Within GGA-PBEsol, a (001)-oriented surface of rutile HfO2 (No. 136) (6.4 Å thick film) is found to have a nearest-neighbor distance averaged over all atoms of 1.939 Å, a height difference between the highest and lowest nuclei in the film of 4.934 Å and a closest atom–atom distance of 1.917 Å.

A (101)-oriented surface of Ti4NbRu5 (No. 83) (5.6 Å thick film) was studied in GGA-PBEsol, where its nearest-neighbor distance averaged over all atoms equals 2.475 Å, its height difference between the highest and lowest nuclei in the film equals 4.642 Å and its closest atom–atom distance equals 2.417 Å.

A (110)-oriented surface of CoNiSi2 (No. 26) (8.2 Å thick film) was studied in GGA-PBEsol, where its nearest-neighbor distance averaged over all atoms equals 2.225 Å, its height difference between the highest and lowest nuclei in the film equals 6.765 Å and its closest atom–atom distance equals 2.193 Å.

A (001)-oriented surface of ScLuO3 (No. 12) (5.9 Å thick film) was studied in GGA-PBE, where its nearest-neighbor distance averaged over all atoms equals 2.086 Å, its height difference between the highest and lowest nuclei in the film equals 4.585 Å and its closest atom–atom distance equals 2.016 Å.

Within GGA-PBE, the (100) surface of CuSeS (Pca21) (6.0 Å film) is found to have a nearest-neighbor distance averaged over all atoms of 2.289 Å, a height difference between the highest and lowest nuclei in the film of 4.356 Å and a closest atom–atom distance of 2.244 Å.

Within GGA-PBEsol, the (110) surface of rock-salt BaTe (Fm-3m) (7.4 Å film) is found to have a nearest-neighbor distance averaged over all atoms of 3.423 Å, a height difference between the highest and lowest nuclei in the film of 4.887 Å and a closest atom–atom distance of 3.381 Å.

A (110)-oriented surface of tetragonal AgGaS2 (12.0 Å thick film) was studied in r²SCAN, where its nearest-neighbor distance averaged over all atoms equals 2.314 Å, its height difference between the highest and lowest nuclei in the film equals 11.23 Å and its closest atom–atom distance equals 2.162 Å.

Within GGA-PBE, the (010) surface of ZrTiSi4 (Amm2) (5.4 Å film) is found to have a nearest-neighbor distance averaged over all atoms of 2.520 Å, a height difference between the highest and lowest nuclei in the film of 3.939 Å and a closest atom–atom distance of 2.380 Å.

A (110)-oriented surface of zinc-blende AlAs (No. 216) (14.1 Å thick film) was studied in r²SCAN, where its nearest-neighbor distance averaged over all atoms equals 2.442 Å, its height difference between the highest and lowest nuclei in the film equals 12.48 Å and its closest atom–atom distance equals 2.418 Å.

A (11-20) film of TiS (about 8 Å thick, with Se for the outermost S) was studied in GGA-PBE, where its nearest-neighbor distance averaged over all atoms equals 2.463 Å, its height difference Δz between the highest and lowest atoms equals 7.215 Å and its dNN between a substituted site and the rest of the film equals 2.552 Å.

Within GGA-PBEsol, the (11-20) surface of Ta2AsP (P-6m2) (10.0 Å film) is found to have a nearest-neighbor distance averaged over all atoms of 2.503 Å, a height difference between the highest and lowest nuclei in the film of 8.812 Å and a closest atom–atom distance of 2.439 Å.

A (100)-oriented surface of In2SeS (No. 31) (4.1 Å thick film) was studied in GGA-PBE, where its nearest-neighbor distance averaged over all atoms equals 2.556 Å, its height difference between the highest and lowest nuclei in the film equals 3.208 Å and its closest atom–atom distance equals 2.488 Å.

Within GGA-PBE, a (11-20) film of MoC (about 7 Å thick, with Si for the outermost C) is found to have a nearest-neighbor distance averaged over all atoms of 2.251 Å, a height difference Δz between the highest and lowest atoms of 7.024 Å and a dNN between a substituted site and the rest of the film of 2.598 Å.

Within GGA-PBEsol, a (110)-oriented surface of zinc-blende GaN (20.7 Å thick film) is found to have a nearest-neighbor distance averaged over all atoms of 1.929 Å, a height difference between the highest and lowest nuclei in the film of 19.18 Å and a closest atom–atom distance of 1.844 Å.

Within LDA, the (010) surface of Si2GeN4 (P21/m) (7.4 Å film) is found to have a nearest-neighbor distance averaged over all atoms of 1.696 Å, a height difference between the highest and lowest nuclei in the film of 6.463 Å and a closest atom–atom distance of 1.599 Å.

Within GGA-PBEsol, a (0001)-oriented surface of beta-Sn3N4 (6.9 Å thick film) is found to have a nearest-neighbor distance averaged over all atoms of 2.062 Å, a height difference between the highest and lowest nuclei in the film of 7.355 Å and a closest atom–atom distance of 2.045 Å.

Within r²SCAN, a (010)-oriented surface of Nb4CN (No. 11) (7.8 Å thick film) is found to have a nearest-neighbor distance averaged over all atoms of 2.102 Å, a height difference between the highest and lowest nuclei in the film of 6.124 Å and a closest atom–atom distance of 2.017 Å.

A (010)-oriented surface of PtPdSi2 (No. 26) (12.0 Å thick film) was studied in GGA-PBEsol, where its nearest-neighbor distance averaged over all atoms equals 2.397 Å, its height difference between the highest and lowest nuclei in the film equals 10.75 Å and its closest atom–atom distance equals 2.360 Å.

A 2D form of α-SnSe (thickness of 2 layers) was studied in rev-vdW-DF2, where its nearest-neighbor distance averaged over all atoms equals 2.746 Å, its height difference Δz between the highest and lowest atoms equals 8.742 Å and its average interlayer spacing equals 5.816 Å.

Within GGA-PBE, a (10-10)-oriented surface of CdSn2Te3 (No. 164) (3.9 Å thick film) is found to have a nearest-neighbor distance averaged over all atoms of 2.877 Å, a height difference between the highest and lowest nuclei in the film of 2.151 Å and a closest atom–atom distance of 2.811 Å.

Within r2SCAN+D3(BJ), a 2D form of 4Hb-TaSe2 (thickness of 4 layers) is found to have a nearest-neighbor distance averaged over all atoms of 2.592 Å, a height difference Δz between the highest and lowest atoms of 22.24 Å and an average interlayer spacing of 6.314 Å.

Within GGA-PBEsol, a (100)-oriented surface of cassiterite (SnO2) (9.5 Å thick film) is found to have a nearest-neighbor distance averaged over all atoms of 2.037 Å, a height difference between the highest and lowest nuclei in the film of 9.297 Å and a closest atom–atom distance of 2.010 Å.

A (100)-oriented surface of In4GaAs2Bi3 (No. 119) (4.6 Å thick film) was studied in GGA-PBE, where its nearest-neighbor distance averaged over all atoms equals 2.736 Å, its height difference between the highest and lowest nuclei in the film equals 3.659 Å and its closest atom–atom distance equals 2.437 Å.

A (11-20)-oriented surface of Al5P3As2 (No. 160) (5.9 Å thick film) was studied in GGA-PBEsol, where its nearest-neighbor distance averaged over all atoms equals 2.373 Å, its height difference between the highest and lowest nuclei in the film equals 4.520 Å and its closest atom–atom distance equals 2.323 Å.